Simulation summary

Compound & Space group & Case & Theory & Remark & Substitution energy [eV] \\
\hline
MnO4Ti & I-4m2 & vanadium substitutional on manganese, site fraction 1/5 & DFT-PBEsol & - & -2.45 \\
ordered CdS0.6Se0.4 & C2 & copper substitutional on cadmium (Cu_Cd) (site 1 of 3), site fraction 1/15 & MS1 & doubtful: it includes the strain energy of another functional's geometry & 1.63 \\
H6Li2Pt & Fm-3m & bismuth substitutional on platinum (Bi_Pt), site fraction 1/8 & AM05 & - & 7.02 \\
CaZn11 & I41/amd & silver substitutional on zinc (Ag_Zn) (site 1 of 3), site fraction 1/22 & r2SCAN+D4 & - & -0.18 \\
D0c AlPt3 & - & palladium substitutional on platinum (Pd_Pt) (site 1 of 2), site fraction 1/24 & DFT-PBEsol & - & 0.08 \\
AuBaLaTe3 & Cmcm & manganese substitutional on gold (Mn_Au), site fraction 1/6 & DFT-HSE06 & doubtful: it includes the strain energy of another functional's geometry & 0.12 \\
RuSn4Zn & I4/mcm & manganese substitutional on ruthenium (Mn_Ru), site fraction 1/4 & DFT-HSE06 & - & 3.29 \\
V7Pt & Im-3m & Fe substituting for Pt, 1 in 4 & MACE-MPA-0 (machine-learned potential) & - & 0.71 \\
paolovite (Pd2Sn) & - & lead substitutional on tin (Pb_Sn), site fraction 1/8 & DFT-HSE06 & - & 0.91 \\
Nb5Si3 & P63/mcm & Rh substituting for Nb (8-fold site), 1 in 20 & optB86b-vdW & doubtful: it includes the strain energy of another functional's geometry & 0.33 \\
Ca3O8V2 & C2/m & lead substitutional on calcium (Pb_Ca) (site 2 of 2), site fraction 1/12 & SOGGA & doubtful: it includes the strain energy of another functional's geometry & 4.24 \\
CoGeNi3Si3 & R3 & aluminum substitutional on germanium (Al_Ge), site fraction 1/4 & TM & doubtful: it includes the strain energy of another functional's geometry & -1.23 \\
Al3Co3TiW & P-4m2 & manganese substitutional on tungsten (Mn_W), site fraction 1/4 & DFT-PBEsol & - & -0.58 \\
α-N5P3 & C2/c & oxygen substitutional on nitrogen (O_N) (site 2 of 3), site fraction 1/20 & MACE-MPA-0 (machine-learned potential) & - & -1.91 \\
Al6Ca4O13 & I-43m & iron substitutional on aluminum (Fe_Al), site fraction 1/12 & DFT-HSE06 & doubtful: two programs disagree under PBEsol & 3.85 \\
GeS2 & I-42d & iridium substitutional on germanium (Ir_Ge), site fraction 1/10 & DFT-PBEsol & - & 2.25 \\
AgCu8Pt3 & Pmmm & cadmium substitutional on copper (Cd_Cu) (site 4 of 5), site fraction 1/32 & DFT-r2SCAN & - & -0.04 \\
L12 Fe3Ga & Pm-3m & In substituting for Ga, 1 in 8 & MACE-MPA-0 (machine-learned potential) & - & 1.29 \\
tetragonal CuO2Sr & - & fluorine substitutional on oxygen (F_O), site fraction 1/16 & DFT-r2SCAN & - & -1.71 \\
ordered Ga2.5Al0.5NAs2 & Cm & sulfur substitutional on nitrogen (S_N) (site 1 of 2), site fraction 1/6 & DFT-r2SCAN & - & -1.00 \\
Ir2Mg2Si & C2/m & silver substitutional on iridium (Ag_Ir), site fraction 1/12 & OFR2 & - & 1.79 \\
Ge2Si9Sn & Cm & gallium substitutional on tin (Ga_Sn), site fraction 1/4 & DFT-r2SCAN & - & -0.08 \\
kesterite-type Cu2S4SnZn & - & nickel substitutional on zinc (Ni_Zn), site fraction 1/4 & DFT-PBEsol & doubtful & 1.05 \\
LuTaO4 & P2/c & Ir substituting for Lu, 1 in 4 & r2SCAN-L & doubtful: it includes the strain energy of another functional's geometry & 8.87 \\